PET-OMat-S (machine-learned potential) gives tetragonal Ca₃Ag₂Al [P4/mmm, no. 123] an elastic constant C44 of 24.46 GPa, a Poisson's ratio (Hill average) of 0.283, a longitudinal speed of sound in a polycrystal of 3.978 km/s, a transverse speed of sound in a polycrystal of 2.188 km/s and an elastic Debye temperature of 245.8 K.
PET-OMat-S (machine-learned potential) predicts that tetragonal Sc₂HfIn [P4/mmm, no. 123] has an elastic constant C44 of 66.66 GPa, a Poisson's ratio (Hill average) of 0.258, a longitudinal speed of sound in a polycrystal of 4.259 km/s, a transverse speed of sound in a polycrystal of 2.433 km/s and an elastic Debye temperature of 283.2 K.
MACE-MPA-0 (machine-learned potential) gives tetragonal OsNi₁₂Ga₃ [P4/mmm, no. 123] an elastic constant C44 of 115.7 GPa, a Poisson's ratio (Hill average) of 0.305, a longitudinal speed of sound in a polycrystal of 5.509 km/s, a transverse speed of sound in a polycrystal of 2.918 km/s and an elastic Debye temperature of 429.6 K.
EAM (force field) predicts that rhombohedral MoPd₃ [R3̄m, no. 166] has an elastic constant C44 of 28.68 GPa, a Poisson's ratio (Hill average) of 0.394, a longitudinal speed of sound in a polycrystal of 4.104 km/s, a transverse speed of sound in a polycrystal of 1.714 km/s and an elastic Debye temperature of 231.9 K.
PET-OMAD-S (machine-learned potential) predicts that tetragonal La₂LuScGa₄ [P4/mmm, no. 123] has an elastic constant C44 of 42.56 GPa, a Poisson's ratio (Hill average) of 0.385, a longitudinal speed of sound in a polycrystal of 3.477 km/s, a transverse speed of sound in a polycrystal of 1.505 km/s and an elastic Debye temperature of 180.0 K.
DFT-LDA predicts that cubic Mg₂NiLi [Fm3̄m, no. 225] has an elastic constant C44 of 52.41 GPa, a Poisson's ratio (Hill average) of 0.268, a longitudinal speed of sound in a polycrystal of 6.202 km/s, a transverse speed of sound in a polycrystal of 3.492 km/s and an elastic Debye temperature of 470.3 K.
MACE-MPA-0 (machine-learned potential) predicts that Mo3Co2Cu3 [P-62m] has an elastic constant C44 of 57.20 GPa, a Poisson's ratio (Hill average) of 0.364, a longitudinal speed of sound in a polycrystal of 5.009 km/s, a transverse speed of sound in a polycrystal of 2.317 km/s and an elastic Debye temperature of 328.5 K.
SevenNet-0 (machine-learned potential) gives rhombohedral Si₄CSn₃ [R3m, no. 160] an elastic constant C44 of 19.15 GPa, a Poisson's ratio (Hill average) of 0.411 and a Vickers hardness (empirical estimate) of 1.575 GPa.